MgTaNbO6 [P-421m] / vdW-DF-cx (remark: doubtful: it includes the strain energy of another functional's geometry) / ΔE_f: -2.99 eV per atom
4H-gallium monoselenide, 2D sheet, number of layers: 3 / PBE0@PBE / electron affinity χ: 3.43 eV; vs lab value: GaSe (phase not stated): electron affinity = 3.35 eV
GaIn2As3 [Imm2, #44], (100) slab, 6.3 Å thick / PBE+D3 (remark: doubtful: it includes the strain energy of another functional's geometry) / surface energy γ: 0.67 J m⁻²
chalcopyrite CGSe [I-42d, #122], (110) slab, 10.0 Å thick / r2SCAN+D3(BJ) / surface energy γ: 0.59 J m⁻²
SnCu3 [P63/mmc, #194] / PBEsol / ΔE_f: -0.02 eV per atom; vs lab value: SnCu3 (phase not stated): formation enthalpy = -8 kcal/mol (298 K)
GaMg2Li [Fm-3m, #225], neutral Li vacancy, vs. pure elements, 32 atoms/cell / r2SCAN+rVV10 (remark: doubtful: it includes the strain energy of another functional's geometry) / defect formation enthalpy ΔH_f: -0.05 eV
HfCdCl6 [R3, #146], 2D sheet, 1L / PBE / electron affinity χ: 4.31 eV
ordered Hf0.6Ti0.4N [R-3m, #166] / PBE / a-axis length: 3.152 angstrom / cell parameter along the c axis: 38.17 angstrom
pyrite-type CdSe2 [Pa-3, #205], (001) slab, 10.1 Å thick / PBE0@PBE / calculated E_gap: 2.04 eV
zinc-blende Sn0.5Ge0.5, (110) slab, 8.8 Å film with H-terminated surfaces / PET-OMAD-S (machine-learned potential) / surface energy γ relative to the bulk crystal and gas-phase H2: 0.419 J m⁻²
SiGe [P3m1], (11-20) surface, 7.9 Å film, hydrogen-capped / LDA / electron affinity χ: 3.57 eV
beta-trisilicon tetranitride, (0001) slab, 5.8 Å thick / PBEsol+D3(BJ) / electron affinity χ: 3.83 eV; vs lab value: Si3N4 (amorphous): electron affinity = 2 eV
NbSSe [R3m, #160] / WC / mean density of states in a window of roughly ±0.2 eV centred on E_F: 0.886 states/eV per atom / average band velocity magnitude at E_F: 2.327 10⁵ m/s
PbCdSSe [R3m, #160], (11-20) slab, 6.1 Å thick / vdW-DF-C09 / electron affinity χ: 3.15 eV
Ru2TaTi [P4/mmm, #123] / PBEsol / mean density of states in a window of roughly ±0.2 eV centred on E_F: 0.780 states/eV per atom / average band velocity magnitude at E_F: 3.309 10⁵ m/s
GaIn2ScO6 [R3, #146] / PW91 / V/N: 12.0 Å³/atom
Cu2Cs6SO [P-3m1, #164] / SevenNet-l3i5 (machine-learned potential) / polycrystalline shear modulus in the Voigt-Reuss-Hill approximation: 2.22 GPa / Hill-averaged Young's modulus: 5.66 GPa / highest Γ-point phonon frequency of the simulation cell: 202.4 cm-1
anti-rutile dititanium nitride, (100) slab, 5.0 Å thick / r²SCAN / surface energy γ: 2.87 J m⁻²
β-tin-type indium monoantimonide [I-4m2, #119], (100) slab, 11.9 Å thick / PET-OMat-S (machine-learned potential) / surface energy γ: 0.24 J m⁻²
Cd8S4TeSe3 [P3m1, #156] / HSE06@PBE / calculated E_gap: 1.24 eV
LiBGeO4 [I-4], neutral B vacancy, 35-atom cell / mBJ / total spin magnetic moment of the cell: 3 Bohr magnetons / maximum atom-resolved spin moment: 0.664 Bohr magnetons
AlW2 [Fmmm], (001) surface, 19.6 Å film / r²SCAN / WF: 5.71 eV
AlGaIn2S6 [R3, #146], neutral Al-on-In antisite defect (site 2 of 2), 30-atom supercell / PBEsol / mean radial displacement of the defect's first coordination shell (positive outward): -0.139 angstrom / largest atomic shift in the host crystal: 0.178 angstrom
2H-NbS2 [P63/mmc] / PBE+D3(BJ) / V/N: 18.7 Å³/atom
AlGa4In3P8 [Pm, #6], neutral P vacancy (site 8 of 8), 32-atom supercell / r²SCAN / calculated maximum gap around the Fermi energy: 0.450 eV / calculated ε(lowest unoccupied) − ε(highest occupied): 0.000 eV
SnZrBa2O6 [P4/mmm, #123], neutral O vacancy (next to 2 Sn), 30-atom supercell / PBEsol / mean radial displacement of the defect's first coordination shell (positive outward): -0.090 angstrom / largest atomic shift in the host crystal: 0.209 angstrom
caesium nickel chloride [P63/mmc, #194], (11-20) slab, 7.1 Å thick / PBEsol / ionisation energy: 5.32 eV
WC-type ZrS [P-6m2], (11-20) surface, 3.5 Å film / PBE / surface energy γ: 1.34 J m⁻²
CdZnO2 [P3m1], (11-20) surface, 10.1 Å film / PBEsol / ionisation energy: 5.78 eV
ordered Ga0.5In0.5Sb [P3m1, #156], (11-20) slab, 8.8 Å thick / LDA / ionisation energy: 4.97 eV
Si2CGe [P-4m2], (100) surface, 8.7 Å film / PBEsol / avg. NN distance r_NN: 2.046 angstrom / slab thickness between the outermost nuclei: 8.448 angstrom / closest atom–atom distance: 1.831 angstrom
CuPt2Co [Pmmm, #47], (110) slab, 6.5 Å thick / revPBE / mean density of states in a window of roughly ±0.2 eV centred on E_F: 1.012 states/eV per atom / maximum atom-resolved spin moment: 2.033 Bohr magnetons